DFT results

hydrogen interstitial (H_i) in amorphous In-Mg oxide with In:Mg = 5:1, q = +1, hydroxyl site: O coordinated by Mg (2.06 Å), In (2.13 Å), In (2.19 Å), next O 1.77 Å away from H; r²SCAN (remark: a learned potential made the glass; this method's wavenumbers just missed their lab check); harmonic O-H stretch wavenumber: 3185 cm-1; O-H bond length: 0.991 Å; Bader charge of H: 0.62 e